First-principles data

Calculations on Na2CdTiO4 (I-4) with SevenNet-l3i5+D3(BJ) (machine-learned potential) yield a shear modulus (Hill average) of 19.99 GPa, a Young's modulus (Hill average) of 54.56 GPa, an elastic constant C11 of 87.61 GPa, an elastic constant C12 of 53.86 GPa, an elastic constant C13 of 61.52 GPa and an elastic constant C33 of 76.66 GPa.
With rVV10, we obtain for Br₄ICl₃ (No. 44) a shear modulus (Hill average) of 6.28 GPa, a Young's modulus (Hill average) of 16.49 GPa, a highest zone-centre vibration of the computed cell of 252.0 cm⁻¹, an energy of mixing from BrCl and BrI in the Cmcm structure of -16.16 meV/atom and a Poisson's ratio (Hill average) of 0.313.
Calculations on W₂MoAl (No. 40) with PET-MAD-S 1.6 (machine-learned potential) yield a shear modulus (Hill average) of 140.8 GPa, a Young's modulus (Hill average) of 346.0 GPa, a Poisson's ratio (Hill average) of 0.229, a longitudinal speed of sound in a polycrystal of 5.497 km/s, a transverse speed of sound in a polycrystal of 3.260 km/s and an elastic Debye temperature of 432.3 K.
With PET-OMat-S+D3(BJ) (machine-learned potential), we obtain for ScSb₃SeTe₅ (No. 6) a shear modulus (Hill average) of 18.63 GPa, a Young's modulus (Hill average) of 47.28 GPa and a Poisson's ratio (Hill average) of 0.269.
With PBEsol, we obtain for HfTiSe4 (P21) a shear modulus (Hill average) of 29.91 GPa, a Young's modulus (Hill average) of 75.76 GPa, a highest zone-centre vibration of the computed cell of 267.0 cm⁻¹, an energy of mixing from HfSe2 and TiSe2 in the P21/c structure of 11.39 meV/atom, a Poisson's ratio (Hill average) of 0.266 and a longitudinal speed of sound in a polycrystal of 3.641 km/s.
Calculations on ordered Ta₅Mo₀.₅W₀.₅ (No. 12) with EAM (force field) yield a shear modulus (Hill average) of 77.26 GPa, a Young's modulus (Hill average) of 206.2 GPa, a highest zone-centre vibration of the computed cell of 200.5 cm⁻¹, an energy of mixing from Ta5Mo and Ta5W in the P2/m structure of 0.579 meV/atom, a Poisson's ratio (Hill average) of 0.334 and a longitudinal speed of sound in a polycrystal of 4.341 km/s.
With SevenNet-l3i5 (machine-learned potential), we obtain for HfTaNb₂C₄ (No. 65) a shear modulus (Hill average) of 164.0 GPa, a Young's modulus (Hill average) of 414.7 GPa, a Poisson's ratio (Hill average) of 0.264, a longitudinal speed of sound in a polycrystal of 6.952 km/s, a transverse speed of sound in a polycrystal of 3.936 km/s and an elastic Debye temperature of 575.2 K.
Calculations on Ca₂Nb₂O₇ (No. 12) with PBEsol yield a shear modulus (Hill average) of 29.65 GPa, a Young's modulus (Hill average) of 80.32 GPa, a Poisson's ratio (Hill average) of 0.354, a longitudinal speed of sound in a polycrystal of 6.044 km/s and a transverse speed of sound in a polycrystal of 2.869 km/s.
Calculations on Cu₄Ta₃NbO₁₂ (No. 5) with PBEsol yield a shear modulus (Hill average) of 26.43 GPa, a Young's modulus (Hill average) of 67.82 GPa, a highest zone-centre vibration of the computed cell of 902.0 cm⁻¹, an energy of mixing from CuNbO3 and CuTaO3 in the C2/m structure of 1.119 meV/atom, a Poisson's ratio (Hill average) of 0.283 and a longitudinal speed of sound in a polycrystal of 3.664 km/s.
Calculations on Sc₂SSe₂ (No. 71) with PET-OMat-S+D3(BJ) (machine-learned potential) yield a shear modulus (Hill average) of 34.92 GPa, a Young's modulus (Hill average) of 87.40 GPa, a Poisson's ratio (Hill average) of 0.251, a longitudinal speed of sound in a polycrystal of 5.017 km/s, a transverse speed of sound in a polycrystal of 2.891 km/s and an elastic Debye temperature of 339.8 K.
Calculations on TiSiO4 (C2221) with rigid-ion Morse (force field) yield a shear modulus (Hill average) of 34.39 GPa, a Young's modulus (Hill average) of 93.30 GPa, a Poisson's ratio (Hill average) of 0.356, a longitudinal speed of sound in a polycrystal of 8.927 km/s, a transverse speed of sound in a polycrystal of 4.216 km/s and an elastic Debye temperature of 520.2 K.
Calculations on Ga2AsBi (I-42d) with PBEsol yield a shear modulus (Hill average) of 29.83 GPa, a Young's modulus (Hill average) of 75.38 GPa, an elastic constant C11 of 81.48 GPa, an elastic constant C12 of 38.38 GPa, an elastic constant C13 of 39.75 GPa and an elastic constant C33 of 79.81 GPa.
Calculations on KBeAs (No. 187) with PET-MAD-S 1.6+D3(BJ) (machine-learned potential) yield a shear modulus (Hill average) of 34.94 GPa, a Young's modulus (Hill average) of 83.14 GPa, an elastic constant C11 of 130.6 GPa, an elastic constant C12 of 24.33 GPa, an elastic constant C13 of 10.19 GPa and an elastic constant C33 of 72.03 GPa.
With PET-OMAD-S (machine-learned potential), we obtain for ordered Ge₀.₅Sn₀.₅O₂ (No. 13) a shear modulus (Hill average) of 97.51 GPa, a Young's modulus (Hill average) of 252.4 GPa, a Poisson's ratio (Hill average) of 0.294, a longitudinal speed of sound in a polycrystal of 7.053 km/s, a transverse speed of sound in a polycrystal of 3.810 km/s and an elastic Debye temperature of 577.8 K.
Calculations on InSbS₃ (No. 36) with PET-OMat-S+D3(BJ) (machine-learned potential) (remark: doubtful: the cell is unstable against strain in DFT) yield a shear modulus (Hill average) of 12.97 GPa, a Young's modulus (Hill average) of 34.72 GPa and a Poisson's ratio (Hill average) of 0.338.
Calculations on KCdSbBr6 (P312) with PET-OMAD-S (machine-learned potential) yield a shear modulus (Hill average) of 4.35 GPa, a Young's modulus (Hill average) of 11.71 GPa, an elastic constant C11 of 26.70 GPa, an elastic constant C12 of 15.60 GPa, an elastic constant C13 of 9.14 GPa and an elastic constant C33 of 10.70 GPa.
With rVV10, we obtain for TiAs₂O₆Br₂ (No. 147) a shear modulus (Hill average) of 28.89 GPa, a Young's modulus (Hill average) of 72.26 GPa, an elastic constant C11 of 95.63 GPa, an elastic constant C12 of 23.02 GPa, an elastic constant C13 of 33.00 GPa and an elastic constant C33 of 67.90 GPa.
With PET-MAD-S 1.6 (machine-learned potential), we obtain for In₂B₂P₃Sb (No. 160) a shear modulus (Hill average) of 42.47 GPa, a Young's modulus (Hill average) of 108.7 GPa, an elastic constant C11 of 136.2 GPa, an elastic constant C12 of 48.74 GPa, an elastic constant C13 of 44.26 GPa and an elastic constant C33 of 204.8 GPa.
With PET-OMat-S (machine-learned potential), we obtain for SrHfNb₂O₈ (No. 164) a shear modulus (Hill average) of 24.92 GPa, a Young's modulus (Hill average) of 66.76 GPa, an elastic constant C11 of 121.3 GPa, an elastic constant C12 of 75.58 GPa, an elastic constant C13 of 36.87 GPa and an elastic constant C33 of 98.26 GPa.
With PBEsol, we obtain for HfSi₂C₃ (No. 25) a shear modulus (Hill average) of 68.50 GPa, a Young's modulus (Hill average) of 183.4 GPa, a Poisson's ratio (Hill average) of 0.338, a longitudinal speed of sound in a polycrystal of 6.710 km/s and a transverse speed of sound in a polycrystal of 3.317 km/s.
Calculations on Mn2FeSn3 (Cmmm) with r2SCAN (remark: doubtful) yield a shear modulus (Hill average) of 48.53 GPa, a Young's modulus (Hill average) of 111.0 GPa, a Poisson's ratio (Hill average) of 0.144, a longitudinal speed of sound in a polycrystal of 3.969 km/s, a transverse speed of sound in a polycrystal of 2.560 km/s and an elastic Debye temperature of 310.8 K.
With PET-MAD-S 1.6+D3(BJ) (machine-learned potential), we obtain for Be₃HgS₃Se (No. 160) a shear modulus (Hill average) of 39.88 GPa, a Young's modulus (Hill average) of 102.5 GPa, an elastic constant C11 of 124.4 GPa, an elastic constant C12 of 46.42 GPa, an elastic constant C13 of 49.78 GPa and an elastic constant C33 of 189.4 GPa.
Calculations on Zr2CuB2 (Cmmm) with PET-OMAD-S (machine-learned potential) yield a shear modulus (Hill average) of 88.22 GPa, a Young's modulus (Hill average) of 221.8 GPa, a Poisson's ratio (Hill average) of 0.257, a longitudinal speed of sound in a polycrystal of 6.256 km/s, a transverse speed of sound in a polycrystal of 3.577 km/s and an elastic Debye temperature of 504.7 K.
With SevenNet-0 (machine-learned potential), we obtain for Co₂Si₂Ge (No. 164) a shear modulus (Hill average) of 28.97 GPa, a Young's modulus (Hill average) of 81.24 GPa, an elastic constant C11 of 185.2 GPa, an elastic constant C12 of 126.4 GPa, an elastic constant C13 of 102.3 GPa and an elastic constant C33 of 209.7 GPa.